Simulation summary

## Mo6IrGe [Pm-3], (2 1 1) slab
r2SCAN results
work function: 4.31 eV

## Y5GeTe4 [I4/m], (1 1 0) slab
r²SCAN+rVV10 results
work function: 2.93 eV

## NaPd3Hg5 [Amm2], (100) surface
r2SCAN results
work function: 3.75 eV

## Hf4Si3AsTe4 [P21/m], (0 0 1) slab
r2SCAN results
work function: 4.66 eV

## Li2Ag [P6/mmm], (10-10) surface
PBEsol results
work function: 2.99 eV

## VB3 [C2/m], (1 0 0) slab
r2SCAN results
work function: 5.41 eV

## Y2Zn17 [R-3m], (10-11) slab
r2SCAN results
work function: 4.06 eV

## In8Sn2O15 [C2/c], (2 0 1) slab
r2SCAN results
work function: 4.73 eV

## PdAuAl2 [Fm-3m], (110) surface
r2SCAN results
work function: 4.73 eV

## YZnSn [P63/mmc], (10-14) slab
r2SCAN results
work function: 4.16 eV

## Mo2P [P21/m], (010) surface
r2SCAN results
work function: 4.06 eV

## LiZrTe2 [P-3m1], (01-13) slab
r²SCAN+D4 results
work function: 3.54 eV